Calculated properties

YTiO3 (R3c) / r²SCAN / magnetic moment per atom 0.20 μB per atom [expt.: YTiO3 (phase not stated): saturation moment per atom = 0.168 μB (single crystal, 4.2 K)]
VSnS4 (C2/m), freestanding sheet, 2 layers thick / DFT-LDA / magnetic moment per atom 0.11 μB per atom
CoNiSi2 (Pmm2), (110) surface, 4.4 Å film / GGA-PBE / magnetic moment per atom 0.00 μB per atom
bcc Fe (001) surface (Im-3m), 12.6 Å thick layer / GGA-PBEsol / magnetic moment per atom 2.33 μB per atom
GdCuAs2 (P4/nmm), (100) surface, 7.9 Å film / r²SCAN / magnetic moment per atom 1.76 μB per atom
Zr4PtZn, slab cut parallel to the (100) plane, ~11 Å thick ({001} of the parent tetragonal lattice), outermost Zr replaced by Ti / GGA-PBEsol / magnetic moment per atom 0.14 μB per atom
FeCuCo2Mn2Ni2 (P4mm) / r²SCAN / magnetic moment per atom 1.82 μB per atom
Fe2AsI (11-20) surface (P-6m2), 3.7 Å thick layer / GGA-PBEsol / magnetic moment per atom 1.22 μB per atom